DFT results

## rhombohedral MoS2, Mg_Mo
DD-RSH-CAM results
remark: a lower state may be missing
(0/−1) thermodynamic transition level above the valence band edge: 0.15 eV
(0/−1) thermodynamic transition level below the conduction band edge: 1.23 eV
(−1/−2) thermodynamic transition level above the valence band edge: 0.74 eV
(−1/−2) thermodynamic transition level below the conduction band edge: 0.64 eV